DFT results

At the r2SCAN+DMFT at 600 K with a fixed double counting, paramagnetic level, MnAl2 (space group I4/mmm, #139) (double counting: fixed, bands: r2scan, kelvin: 600) shows a paramagnet's gap by DMFT of 0.0 eV, a paramagnet's largest lasting local moment along one axis by DMFT of 1.22 μB and a largest instantaneous local moment along one axis by DMFT of 2.18 μB.
At the PBEsol+DMFT at 600 K with a fixed double counting, paramagnetic level, Co2Si (space group Pnma, #62) (double counting: fixed, bands: pbesol, kelvin: 600) shows a paramagnet's gap by DMFT of 0.0 eV, a mass enhancement by DMFT of 1.60, an electronic heat capacity coefficient γ by DMFT, per formula unit of 14.4 mJ/(mol K²), a paramagnet's largest lasting local moment along one axis by DMFT of 0.30 μB and a largest instantaneous local moment along one axis by DMFT of 1.41 μB. Measurements on Co2Si (Pnma) find a band gap of 0 eV (metallic, no gap).